Computed values

Calculations on Mo (bcc) sigma-5 (310)[001] symmetric tilt boundary containing Ni (substitutional at a Mo site 1.2 Å from the GB plane, one solute per 0.78 nm²) with r²SCAN (remark: this method missed its lab check) yield a dopant or impurity segregation energy, bulk Mo substitutional site as zero (negative if trapped) of -0.75 eV.